Task: estimate the r2SCAN+rVV10 result for rhombohedral MnCoF$_6$ [#148] (remark: doubtful).
Answer: harmonic mean of the directional hole effective masses 3.248 m_e

Q: What does GGA-PBEsol give for monoclinic In$_2$Cu$_3$SnSb$_3$ [#8]?
A: The V/N is 21.8 Å^3/atom.

Q: What does HSE give for trigonal Eu$_2$SiN$_2$O$_2$ [#164] (remark: doubtful)?
A: The calculated E$_{gap}$ is 1.57 eV.

Task: estimate the GGA-PBEsol result for RuFeNi4 [Pmmm].
Answer: lattice parameter a 2.507 angstrom, unit cell dimension b 3.534 angstrom, c-axis length 7.475 angstrom, mass density 9.820 g/cc and mean nearest-neighbour (NN) spacing 2.463 angstrom